Computed values

Compound, Space group, Case, Functional, Remark, Result
PdCuZn2, P4/mmm, -, OFR2, -, density of states N(E) averaged over approximately E_F ± 0.4 eV 0.332 states/eV per atom
Mg2Au4CuSn, R-3m, -, r²SCAN, -, density of states N(E) averaged over approximately E_F ± 0.4 eV 0.275 states/eV per atom
GdNiZn, P31m, "point defect Ag_Ni (9-fold site), 1 out of 9", HSEsol, -, density of states N(E) averaged over approximately E_F ± 0.4 eV 0.530 states/eV per atom; spin polarisation near the Fermi level 7.54 %; total spin magnetic moment of the cell 66.67 μB; largest local magnetic moment (spin contribution) 7.170 μB
SnGe2SSe2, P1, -, r²SCAN, "doubtful: the k-points may have missed a band edge, or a crossing of bands", calculated occupied-unoccupied gap 0.126 eV
TaNbPd, P4/nmm, "(100) surface, film 8.2 angstroms in thickness", r2SCAN+SOC, -, workfunction 3.87 eV
hexagonal zinc selenide, -, "point defect Ta_Zn, Ta doping level: 12.5%", r²SCAN, -, total spin magnetic moment of the cell 2.969 μB; largest local magnetic moment (spin contribution) 1.535 μB
α-LiBi, -, "(110) surface, film 16.5 angstroms in thickness", r2SCAN+SOC, -, density of states N(E) averaged over approximately E_F ± 0.2 eV 0.292 states/eV per atom
ScAu8Ga2, C2/m, -, PBEsol, -, V/N 17.0 Å³/atom
Ag2ZnSiO4, Pc, "point defect S_O (site 1 of 4), 1 out of 16", r²SCAN, -, lattice constant a 5.544 Å; unit-cell edge length b 5.431 Å; unit-cell edge length c 8.826 Å; mean shortest interatomic distance from the doping site 2.147 Å; change in average atomic volume 2.929 %
Pb8S3SeTe4, R-3m, "neutral point defect v_Te (site 2 of 2), 32-atom host supercell, chemical potentials taken from the elemental phases", r²SCAN, -, energy of formation 2.51 eV
Cu2CrS4, P-42m, -, r2SCAN+rVV10, -, V/N 19.8 Å³/atom
Ti8In, I4/mmm, "(001) surface, film 5.9 angstroms in thickness", PBEsol, -, density of states N(E) averaged over approximately E_F ± 0.2 eV 1.290 states/eV per atom
Sc4SiSe3, I4/mmm, "(100) surface, film 8.1 angstroms in thickness", PBEsol, doubtful, density of states N(E) averaged over approximately E_F ± 0.2 eV 0.368 states/eV per atom
RbSnCl3 (rubidium tin trichloride), Amm2, "(010) surface, film 19.0 angstroms in thickness", MS0, "doubtful: the cells may differ in a second way, such as a distortion that only some of them made, so their differences needn't come from the stated change", electron affinity (EA) 2.98 eV
Sc5As4Se, I4/m, -, PBEsol, -, density of states N(E) averaged over approximately E_F ± 0.4 eV 0.234 states/eV per atom
GeSbTe3, -, "As substituting for Ge in a sheet, 14.3% As", AM05, -, density of states N(E) averaged over approximately E_F ± 0.4 eV 0.523 states/eV per atom
NbGe2, P3212, "Zn substituting for Ge, 1 in 18", r²SCAN, -, density of states N(E) averaged over approximately E_F ± 0.4 eV 0.320 states/eV per atom
Y2AuAg3, P4mm, -, HSE06, -, calculated band gap 0.00 eV
MoCr4, I4/m, "neutral point defect v_Cr, 25-atom host supercell, Mo-rich regime", r²SCAN, -, energy of formation 3.06 eV
Mo2Rh5Co, Amm2, "neutral point defect N_i, 32 atoms per supercell", HISS, -, largest local magnetic moment (spin contribution) 2.331 μB
SnHfNb2S8, P2/m, "neutral point defect Sn_Nb (site 1 of 2), 24-atom host supercell, chemical potentials taken from the elemental phases", rVV10, -, energy of formation 2.07 eV
Ga8P2As3Sb3, P3m1, "neutral point defect Sb_i, 48-atom host supercell, chemical potentials taken from the elemental phases", PET-MAD-S 1.6 (machine-learned potential), "doubtful: the cell, or its vacuum, may be too small for this result", energy of formation 3.71 eV
Rb5TlCl2Br4, Cm, -, HSE06, -, mixing energy relative to Tl3ClBr2 and Rb3ClBr2 in the P-3m1 structure 0.944 meV/atom
Ag2CuAl4, Imm2, -, r2SCAN+D3(BJ)-ATM, -, V/N 15.3 Å³/atom